First-principles data

A neutral Ge antisite on the C site in Si2CGe (R3m) (28-atom cell, from the pure elements) was studied in MACE-MPA-0 (machine-learned potential), where its energy of formation equals -0.10 eV.
Within r2SCAN+rVV10, a sheet of ordered Hf0.25Zr0.75Se2 (P-3m1) (1 layer) is found to have an electron affinity χ of 5.18 eV.
SnGe (P63mc) was studied in DFT-LDA, where its theoretical band-gap energy equals 0.00 eV.
ScAlO3 (R3c) was studied in DFT (PBEsol), where its theoretical band-gap energy equals 4.76 eV.
A sheet of ordered MoTe0.25Se0.25S1.5 was studied in HSE06@PBE (remark: doubtful), where its ionization potential equals 5.46 eV.
Within PW91, a N-on-O substitution (site 3 of 6) in MgZn2O3 (P3m1) (5.56% N) is found to have a total spin moment per cell of 1 μ_B and a maximum atom-resolved spin moment of 0.671 μ_B.
Within rev-vdW-DF2, a neutral Se antisite on the W site (next to 3 S and 3 Se) in ordered WS1.5Se0.5 (P3m1) (24-atom cell, from the pure elements) is found to have an energy of formation of 5.71 eV.
Within DFT (PBE), a neutral B interstitial in rock-salt LuS (Fm-3m) (32-atom cell, Lu-rich) (remark: doubtful) is found to have an energy of formation of 3.42 eV.
Within EAM (force field), Pd(110) (Fm-3m) (7.0 Å film) is found to have a surface formation energy of 1.48 J/m2. As measured, Pd (fcc, Fm-3m) has a mean surface energy of 2.1 J/m².
Within optB88-vdW, a neutral Sn vacancy in Sn3Ge5 (P-43m) (32-atom cell, Ge-rich) (remark: doubtful: it includes the strain energy of another functional's geometry) is found to have an energy of formation of 1.36 eV.
The (11-20) surface of 2H-CuScO2 (P63/mmc) (8.0 Å film) was studied in DFT (PBE), where its ionization potential equals 4.01 eV.
ordered Hf0.25Ti0.75Si0.5Ge0.5 (Fmmm) was studied in DFT (PBE), where its mean separation ⟨d⟩ between hafnium and its 12 closest neighbors equals 2.864 Å.
Within r2SCAN meta-GGA, Rb2LiInCl6 (R-3m) is found to have a harmonic average of the effective mass of holes over crystal directions of 1.569 m0.
Ni substituting for Cu in stannite Cu2HgGeS4 (I-42m) (1 in 8) was studied in DFT (PBEsol), where its cell length a equals 5.448 Å, its lattice constant c equals 10.47 Å, its doped-site bond distance d_avg, averaged over the 4 nearest neighbours equals 2.201 Å and its ΔV/V (per-atom volumes) equals -0.465 %.
A sheet of AlCl3 was studied in DFT (PBE), where its electron affinity χ equals 2.49 eV.
Within PET-MAD-S 1.6 (machine-learned potential), a neutral Pt-on-In antisite in LiPtIn2 (Fm-3m) (32-atom cell, from the pure elements) is found to have an energy of formation of 0.17 eV.